According to PBEsol, TiCuSi (Pnma, #62) (r2SCAN structure, axes b < a < c) has a specific Sharvin conductance, (111) plane of 0.384 ×10¹⁵ S/m². According to a collision-limit estimate on r2SCAN-D4//PBE0-D3(BJ), the gas-phase reaction GaEt3(NH3) → GaEt3 + NH3 (remark: not checked against measurements) has a log10 of an upper bound on the high-pressure rate constant in s⁻¹ at 200 °C of 9.4, a log10 of an upper bound on the high-pressure rate constant in s⁻¹ at 300 °C of 10.7 and a log10 of an upper bound on the high-pressure rate constant in s⁻¹ at 400 °C of 11.6. At the HSE06 on r2SCAN geometries level, an O atom (bonded to 1 In and 2 Ga at 1.85 to 2.17 Å) in indium gallium oxide (amorphous, 1 In per 2 Ga) (defect-free, quenched sample 1) (remark: such values missed their lab check; a learned potential made the glass) shows a C_Q(¹⁷O) of 6.42 MHz. At the ωB97X-D3(BJ) level, gaseous Ge(OH)(acac) (name: (acetylacetonato)(hydroxo)germanium) shows a shortest centre–ligand Ge–O bond distance of 1.817 Å, a maximum Ge–O distance (central atom to ligand) of 1.962 Å, a θ_min(O–Ge–O) of 88 deg and a max. bond angle O-Ge-O of 91 deg. According to r2SCAN, Al on the Si site at the (112)[1-10] symmetric tilt grain boundary in C11b MoSi2 (substituting on the most compressed Si site, one solute atom per 0.82 nm²) (remark: not checked against measurements) has an energy of the segregated solute minus that of the solute on a substitutional site in bulk MoSi2 of 0.06 eV. According to r2SCAN, the peroxide state of self-trapped holes (charge +2) in amorphous In-Ga oxide with cation ratio In:Ga = 3:1 (mean over sites at the top of the valence band, Fermi level at the conduction band minimum, against the perfect film) (remark: a learned potential made the glass; not checked against measurements, and a related check on crystals missed) has an E_f (q = +2) of 2.13 eV. According to rev-vdW-DF2, TaI4_ads → TaI3_ads + I_ads on silicon-terminated TaSi2(10-12) (remark: this method missed its lab check) has an Ea from the adsorbed reactant of 0.02 eV. According to scalar-relativistic Hartree-Fock, the beryllium–krypton neutral-atom pair in isolation (lowest electronic state found, relative to the separate atoms) (remark: not checked against measurements) has an interatomic potential at 0.1 Å of 10010.9 eV, an interatomic potential at 0.125 Å of 6933.7 eV, an interatomic potential at 0.15 Å of 5012.4 eV, an interatomic potential at 0.2 Å of 2875.5 eV, an interatomic potential at 0.25 Å of 1827.5 eV and an interatomic potential at 0.3 Å of 1257.2 eV. According to PBEsol, wurtzite AlN with Y on 33.3% of the cation sites (stress-free, one quasi-random Al32Y16N48 cell, single domain) (remark: the same calculation in r2SCAN+rVV10 missed its lab check) has a piezoelectric strain constant d33 of 21.0 pm/V, a piezoelectric strain constant d31 of -8.9 pm/V, a piezoelectric strain constant d15 of -5.8 pm/V and an effective piezoelectric coefficient d33,f of a clamped film along c of 10.75 pm/V. According to HSE06 on r2SCAN geometries, an In atom (neighbours O at 2.04, 2.09, 2.12, 2.17 and 2.22 Å; H at 2.45 Å; nearest metal Zn at 2.91 Å; 2.45 Å from the defect) at interstitial H (charge 0; as H on metal; nearest metals Zn at 1.7 Å, In at 2.4 Å, Ga at 2.5 Å, Ga at 2.6 Å and In at 3.0 Å) in amorphous InGaZnO4 generated with a cooling rate of 3 K/ps (remark: a learned potential made the glass; this method's Ga and In couplings were 30 to 70% too small in two measured radicals; the isotropic part lacks core polarization; this form is never the stable one in HSE06) has a ¹¹⁵In isotropic hyperfine coupling constant of -126 MHz, a smallest-magnitude eigenvalue of the In-115 hyperfine matrix of -122 MHz, a ¹¹⁵In hyperfine interaction along the principal axis of second-strongest coupling of -123 MHz and a principal value of A(¹¹⁵In) with the largest magnitude of -132 MHz. According to LC-ωPBE-D3(BJ)/SMD//B3LYP-D4, the aqueous cleavage of the Si-O bond of Si(CH3)3-OSi(OH)3 (a cluster model of a silylated oxide or low-k film) by H3PO4 with H3O⁺ (3 further explicit waters, etchant at 1 mol/L, its parts already together, direct path with no adduct) (remark: this method missed its lab check) has a Gibbs free energy of the reactant complex relative to the separated reactants at 25 °C of 18.4 kJ/mol, a ΔGTS vs. isolated reactants (Si–O formation + Si–O scission + 2 H transfers, T = 25 °C) of 96.3 kJ/mol and a free energy of the product complex with respect to the isolated reactants at 25 °C of 2.8 kJ/mol. At the RPBE//PBE0-D3(BJ) level, the gas-phase reaction MoO2Br → MoO2 + Br (remark: not checked against measurements) shows a molar enthalpy of reaction at 298 K of 361.8 kJ/mol. At the PBEsol level, randomly placed Ir atoms on Al sites in IrAl (Pm-3m) (6.1 per 100 lattice sites, or 12% of the Al sites) (remark: a cell changed shape, which a film might not allow) shows a typical Al–Al nearest-neighbor distance of 2.89 Å, a typical dNN(Al→Ir) of 2.54 Å and a typical Ir–Ir nearest-neighbor distance of 2.73 Å. At the HSE06+D3(BJ)//r2SCAN+rVV10 level, a 4-atom Cu cluster on β-Si3N4(0001) with 6.0 Si-H and 6.0 NH per nm² (unreacted with the surface) (remark: the same calculation in r2SCAN+rVV10 missed its lab check; rests on an intact structure that is metastable against reacting with the surface; the flat form isn't level) shows an energy of the heaped or upright form less the flat-lying form of -0.02 eV. At the B3LYP-D4/C-PCM with no outer waters level, [Ni(C6H4O2)(OH)(H2O)3]− in water (octahedral, triplet, ligand bound by 2 phenolic O; ligand, in any protonation state: catecholate) shows a highest vibrational wavenumber in the harmonic approximation of 3834 1/cm. At the r2SCAN+rVV10 level, a parallel bilayer of H-MoTe2 with its upper layer shifted 5/12 of the cell's long diagonal from AbA AbA stacking (under a vertical pressure of 0.5 GPa, sites lettered from the bottom, anions in capitals, AbA BcB is at 1/3) (remark: not checked against measurements) shows a total energy (enthalpy under pressure) referenced to AbA BcB stacking of 13.01 meV per unit cell, an interlayer gap Δz between the interfacial atomic planes of 3.557 Å and an electrostatic potential difference (vacuum above minus vacuum below) of -38.9 mV.